1. Al2CuNi2 (R3m), neutral nickel antisite on the copper site (Ni_Cu), supercell of 35 atoms: r2SCAN+rVV10 D(E) averaged from about 0.4 eV below to about 0.4 eV above EF 0.547 states/eV per atom
2. Sr4AuGa (P4/mmm), (110) surface, 5.4 Å film: GGA-PBEsol D(E) averaged from about 0.2 eV below to about 0.2 eV above EF 0.866 states/eV per atom
3. NbV2Ga2 (P4/mbm), neutral Ga vacancy, 30-atom cell: GGA-PBEsol D(E) averaged from about 0.4 eV below to about 0.4 eV above EF 0.799 states/eV per atom
4. GeP4SnZn2 (I-4): GGA-PBEsol average volume per atom 21 Å³ per atom